Simulation summary

We ran rev-vdW-DF2 on Ti in place of one Ru atom 2.1 Å below the Ru(0001) surface and found that its signed vertical distance of Ti above the clean slab's top atoms is -2.00 Å, its off-centre displacement of the titanium atom is 0.06 Å, its minimum Ti–Ru interatomic distance is 2.56 Å, its partial charge on Ti from Bader analysis is 1.29 e and its Δr_max (host atoms) is 0.03 Å.

We ran HSE06-D3(BJ)//r2SCAN+rVV10 on the reaction SiH3* + H* → SiH2* + H2(g) (elimination from an adsorbed fragment; the group's H leaves with the other site's H) at two bonded surface atoms (Ge-SiH3 and Ge-H) on Si(110) with H termination away from the reaction site (1.25 nm² supercell) (remark: not checked against measurements) and found that its reaction energy to the separated products at the best site found is 1.62 eV.